Calculations on K2RbOBr (P4/mmm) with DFT (LDA) yield an E_f of -1.66 eV/atom.
With DFT-r2SCAN, we obtain for cubic TaMo (Fd-3m) an E_f of -0.09 eV/atom.
Calculations on trigonal BaCaCu2P2 (P-3m1) with PET-OMat-S (machine-learned potential) yield an E_f of -0.80 eV/atom.
Calculations on cubic LiZrRuAs (F-43m) with DFT-PBEsol yield an E_f of -0.63 eV/atom.
With TM, we obtain for trigonal MgLaIr2Ge2 (P-3m1) (remark: doubtful: it includes the strain energy of another functional's geometry) an E_f of -0.70 eV/atom.
With r2SCAN-L, we obtain for SrPd5 (P6/mmm) an E_f of -0.37 eV/atom.
With r2SCAN+SOC, we obtain for hexagonal FrCdCl3 (P6_3/mmc) an E_f of -1.77 eV/atom.
Calculations on orthorhombic Rb4AuI3 (Cmmm) with MACE-MPA-0 (machine-learned potential) yield an E_f of -1.30 eV/atom.
Calculations on In2Ga2P3Bi (Cmm2) with DFT (LDA) yield an E_f of -0.13 eV/atom.
With DFT-PBEsol, we obtain for tetragonal Cs2PbClBr5 (I4mm) an E_f of -1.30 eV/atom.
With rev-vdW-DF2, we obtain for Ba2Ca2SiGeS8 (Pm) an E_f of -1.65 eV/atom.
With DFT-r2SCAN, we obtain for La4HfZr3Ge4 (C2/m) an E_f of -0.71 eV/atom.
Calculations on chalcopyrite LiInS2 with DFT (LDA) (remark: doubtful: it includes the strain energy of another functional's geometry) yield an E_f of -1.02 eV/atom.
Calculations on Tl3VSe4 (I-43m) with DFT-r2SCAN yield an E_f of -0.66 eV/atom.
Calculations on hexagonal La2Ag6AlGa3 (P-6m2) with vdW-DF3-opt1 yield an E_f of -0.28 eV/atom.
With vdW-DF-cx, we obtain for InGa3AlSb5 (R3m) an E_f of -0.07 eV/atom.
With BEEF-vdW, we obtain for CsLaTe2O8 (P-3m1) an E_f of -1.67 eV/atom.
Calculations on monoclinic CdZn3Se2Te2 (Cm) with MS0 (remark: doubtful: it includes the strain energy of another functional's geometry) yield an E_f of -0.53 eV/atom.
In experiments on BaF2 (Fm-3m), the formation enthalpy is -287.9 kcal/mol (298 K). Calculations on hexagonal BaF2 (P-62m) with BLYP yield an E_f of -4.00 eV/atom.
With r2SCAN+SOC, we obtain for tetragonal BaMgHfSe4 (P4/nbm) (remark: doubtful: it includes the strain energy of another functional's geometry) an E_f of -1.69 eV/atom.
Calculations on orthorhombic TlPS3 (Immm) with vdW-DF3-opt2 yield an E_f of -0.43 eV/atom.
Calculations on hexagonal Ti4GePN2 (P-6m2) with DFT-r2SCAN yield an E_f of -1.43 eV/atom.
Calculations on trigonal SrLaAl2Si2 (P-3m1) with PET-OMAD-S (machine-learned potential) yield an E_f of -0.49 eV/atom.
With DFT-PBEsol, we obtain for orthorhombic Zn2SbTe (Amm2) an E_f of -0.02 eV/atom.
Calculations on cubic ZrPtCuAl (F-43m) with SOGGA11 yield an E_f of -0.80 eV/atom.
With AM05, we obtain for tetragonal Ti3Zn2Al (P4/mmm) (remark: doubtful: it includes the strain energy of another functional's geometry) an E_f of -0.28 eV/atom.
With DFT-HSE06, we obtain for CsRb3S2 (P-4m2) an E_f of -1.07 eV/atom.
With DFT-PBEsol, we obtain for PtPdAgGa (P4mm) an E_f of -0.43 eV/atom.
Calculations on trigonal In2AlN2P (P3m1) with optB88-vdW (remark: doubtful: it includes the strain energy of another functional's geometry) yield an E_f of -0.31 eV/atom.
With DFT-HSE06, we obtain for tetragonal Rb4Li4TeSe3 (I4mm) an E_f of -1.26 eV/atom.
Calculations on trigonal ZrGe2O6 (P-31m) with DFT (LDA) yield an E_f of -2.62 eV/atom.
With r2SCAN+SOC, we obtain for IrCuZnAl (I-4m2) an E_f of -0.42 eV/atom.